Task: estimate the TASK result for GeHfO3 (Pm-3m) (at p = 9 GPa).
Answer: mean electron mass 0.31 electron masses